{"compound": "C54 TiSi2", "space_group": "Fddd", "system": "+1.5% uniaxial strain along [010]", "method": "PBEsol", "longest Ti–X distance (X = first-shell neighbor) [Å]": 2.792, "strain averaged over the two transverse directions [%]": -0.087}